{"formula": "CoSi", "sg": "P213, cubic", "case": "anti-site disordering, long-range order parameter 0.50, where 1 is ordered and 0 random, begun with parallel moments", "xc": "r²SCAN on PBEsol geometries", "remark": "the lattice partly rebuilt itself on relaxing; a cell changed shape, which a film might not allow; not fully relaxed; this functional tends to overestimate metals' moments", "density of states at the Fermi level [states/(eV atom)]": 0.40, "ΔE per atom with respect to the ideal crystal [eV per atom]": 0.310}
{"formula": "MoSi2", "sg": "I4/mmm, tetragonal", "case": "freestanding (110) thin film (t = 0.68 nm), 3 atomic layers thick, top surface covered by an ordered nitrogen overlayer at 5.6 atoms nm⁻²", "xc": "r2SCAN", "density of states at the Fermi energy per conductor atom [states/(eV atom)]": 0.335}
{"formula": "amorphous Sc80Al20 (a-Sc80Al20)", "case": "rapidly cooled from the liquid state", "xc": "r²SCAN on PBEsol geometries", "remark": "a learned potential made the glass", "density of states at the Fermi level [states/(eV atom)]": 1.2}
{"formula": "Mo2N", "sg": "I41/amd", "case": "randomly placed Al atoms on Mo sites, 6.2 per 100 lattice sites, or 9% of the Mo sites", "xc": "PBEsol", "remark": "the perfect host distorts too; even the perfect host changes shape in PBEsol, so it may not keep this structure", "density of states at the Fermi level [states/(eV atom)]": 0.53}
{"formula": "TiN", "sg": "Fm-3m", "case": "free-standing 1.2 nm thick (110) film, 8 atomic layers", "xc": "PBEsol on rescaled r²SCAN geometries", "density of states at the Fermi level [states/(eV atom)]": 0.461}
{"formula": "Ta", "sg": "Im-3m", "case": "randomly placed Al atoms on Ta sites, 6.0 per 100 lattice sites", "xc": "LDA on PBEsol geometries", "density of states at the Fermi level [states/(eV atom)]": 1.1}
{"formula": "NiSi2", "sg": "Fm-3m, cubic", "case": "freestanding (111) thin film (t = 4.97 nm), slab of 48 atomic layers cleaved to leave Si 0.78 Å above the underlying Ni plane on each face", "xc": "PBEsol on rescaled r²SCAN geometries", "density of states at the Fermi level [states/(eV atom)]": 0.296}
{"formula": "RuAl", "sg": "Pm-3m, cubic", "case": "randomly distributed substitutional Cl on Ru sites, concentration 6% on the ruthenium sublattice, 2.8 per 100 sites overall", "xc": "LDA on PBEsol geometries", "density of states at the Fermi level [states/(eV atom)]": 0.72}
{"formula": "NiSi", "sg": "Pnma", "case": "randomly placed interstitial C atoms, 3.1 per 100 lattice sites, begun on the site that a learned potential chose", "xc": "r²SCAN on PBEsol geometries", "remark": "the interstitials may not be on their most stable site; many defects may have changed form on relaxing", "density of states at the Fermi level [states/(eV atom)]": 0.28}
{"formula": "Pt", "sg": "Fm-3m, cubic", "case": "freestanding NW (wire axis ∥ [111], D = 0.73 nm), 19 atoms per unit cell", "xc": "r²SCAN on rescaled PBEsol geometries", "density of states at the Fermi level [states/(eV atom)]": 1.07}
{"formula": "Ir", "sg": "Fm-3m, cubic", "case": "freestanding (110) thin film (t = 0.27 nm), number of atomic layers N = 2", "xc": "RPBE on rescaled r²SCAN geometries", "density of states at the Fermi level [states/(eV atom)]": 1.05}
{"formula": "Al2Ti", "sg": "Cmmm, orthorhombic", "case": "randomly distributed substitutional Ti on Al sites, concentration 9% on the aluminum sublattice, 6.2 per 100 sites overall", "xc": "PBEsol", "remark": "run without spin, though such a defect may be magnetic", "density of states at the Fermi level [states/(eV atom)]": 0.66}
{"formula": "Cu", "sg": "Fm-3m", "case": "free-standing 5.01 nm thick (100) film, 28 atomic layers", "xc": "RPBE on rescaled r²SCAN geometries", "density of states at the Fermi level [states/(eV atom)]": 0.311}
{"formula": "MoP", "sg": "P-6m2, hexagonal", "case": "freestanding (10-10) thin film (t = 0.84 nm), asymmetric slab of 6 atomic layers, ordered H adlayer (9.7 atoms/nm²) on the P-terminated top surface", "xc": "RPBE on rescaled r²SCAN geometries", "density of states at the Fermi energy per conductor atom [states/(eV atom)]": 0.746}
{"formula": "Ni5Al3", "sg": "Cmmm", "case": "randomly placed Al atoms on Ni sites, 6.2 per 100 lattice sites, or 10% of the Ni sites", "xc": "LDA on PBEsol geometries", "density of states at the Fermi level [states/(eV atom)]": 0.52}
{"formula": "Ru", "sg": "P63/mmc, hexagonal", "case": "freestanding (0001) thin film (t = 0.21 nm), 1-atomic-layer slab", "xc": "RPBE on rescaled r²SCAN geometries", "density of states at the Fermi level [states/(eV atom)]": 1.82}
{"formula": "IrAl", "sg": "Pm-3m, cubic", "case": "freestanding NW (wire axis ∥ [111], D = 0.57 nm), 10 atoms per unit cell, composition Al5Ir5", "xc": "RPBE on rescaled r²SCAN geometries", "broadened density of states at the Fermi level (EF in the band gap) [states/(eV atom)]": 0.442}
{"formula": "TiSi2", "sg": "Fddd, orthorhombic", "case": "randomly distributed Ti vacancies, concentration 36% on the titanium sublattice, 11.9 per 100 sites overall", "xc": "r²SCAN on PBEsol geometries", "density of states at the Fermi level [states/(eV atom)]": 0.41}
{"formula": "RhAl", "sg": "Pm-3m, cubic", "case": "randomly distributed substitutional Al on Rh sites, concentration 24% on the rhodium sublattice, 11.8 per 100 sites overall", "xc": "LDA on PBEsol geometries", "remark": "a cell changed shape, which a film might not allow", "density of states at the Fermi level [states/(eV atom)]": 0.37}
{"formula": "Au", "sg": "Fm-3m, cubic", "case": "freestanding (111) thin film (t = 4.05 nm), number of atomic layers N = 17", "xc": "r2SCAN", "density of states at the Fermi level [states/(eV atom)]": 0.276}
{"formula": "Mo3Si", "sg": "Pm-3n, cubic", "case": "freestanding NW (wire axis ∥ [111], D = 0.42 nm), 8 atoms per unit cell, composition Mo6Si2", "xc": "RPBE on rescaled r²SCAN geometries", "remark": "partly reconstructed from the ideal cut", "broadened density of states at the Fermi level (EF in the band gap) [states/(eV atom)]": 0.0003}
{"formula": "OsSi", "sg": "Pm-3m, cubic", "case": "randomly distributed substitutional Os on Si sites, concentration 12% on the silicon sublattice, 6.1 per 100 sites overall", "xc": "PBEsol", "remark": "run without spin, though such a defect may be magnetic", "density of states at the Fermi level [states/(eV atom)]": 0.33}
{"formula": "Ta2N", "sg": "P-3m1, trigonal", "case": "randomly distributed substitutional C on N sites, concentration 36% on the nitrogen sublattice, 12.1 per 100 sites overall", "xc": "r²SCAN on PBEsol geometries", "density of states at the Fermi level [states/(eV atom)]": 0.36}
{"formula": "IrSi", "sg": "Pnma, orthorhombic", "case": "randomly distributed substitutional Ir on Si sites, concentration 24% on the silicon sublattice, 12.0 per 100 sites overall", "xc": "LDA on PBEsol geometries", "remark": "many defects may have changed form on relaxing; a cell changed shape, which a film might not allow", "density of states at the Fermi level [states/(eV atom)]": 0.56}
{"formula": "CuAl2", "sg": "I4/mcm, tetragonal", "case": "freestanding (110) thin film (t = 0.57 nm), 5 atomic layers, Al termination on both faces, as-cut d12 = 1.35 Å to the subsurface Al layer, ordered O overlayer on the top face, coverage 4.9 atoms nm⁻²", "xc": "r2SCAN", "density of states at the Fermi energy per conductor atom [states/(eV atom)]": 0.215}
{"formula": "WSi2", "sg": "I4/mmm", "case": "randomly placed interstitial C atoms, 3.2 per 100 lattice sites", "xc": "r²SCAN on PBEsol geometries", "remark": "the interstitials may not be on their most stable site", "density of states at the Fermi level [states/(eV atom)]": 0.095}
{"formula": "Al3Sc", "sg": "Pm-3m, cubic", "case": "freestanding NW (wire axis ∥ [100], D = 1.73 nm), 56 atoms per unit cell, composition Al42Sc14", "xc": "r2SCAN", "density of states at the Fermi level [states/(eV atom)]": 0.238}
{"formula": "Ag", "sg": "Fm-3m", "case": "free-standing 0.47 nm diameter [111] nanowire, 7 atoms per repeat", "xc": "PBEsol + non-self-consistent spin-orbit coupling on rescaled r²SCAN geometries", "remark": "run without spin, though it may be magnetic", "density of states at the Fermi level [states/(eV atom)]": 0.997}
{"formula": "RuSi", "sg": "Pm-3m, cubic", "case": "freestanding NW (wire axis ∥ [100], D = 0.57 nm), 6 atoms per unit cell, composition Ru3Si3", "xc": "PBEsol + non-self-consistent spin-orbit coupling on rescaled r²SCAN geometries", "density of states at the Fermi level [states/(eV atom)]": 0.587}
{"formula": "Al", "sg": "Fm-3m, cubic", "case": "freestanding NW (wire axis ∥ [111], D = 0.95 nm), 31 atoms per unit cell", "xc": "r2SCAN", "density of states at the Fermi level [states/(eV atom)]": 0.641}
{"formula": "Mo3Al", "sg": "Pm-3n, cubic", "case": "freestanding (111) thin film (t = 0.46 nm), 7 atomic planes thick, aluminum outermost on each side", "xc": "RPBE on rescaled r²SCAN geometries", "density of states at the Fermi level [states/(eV atom)]": 1.01}
{"formula": "Rh", "sg": "Fm-3m, cubic", "case": "randomly distributed substitutional P on Rh sites, 5.8 for every 100 atomic sites of the perfect crystal", "xc": "r²SCAN on PBEsol geometries", "density of states at the Fermi level [states/(eV atom)]": 1.1}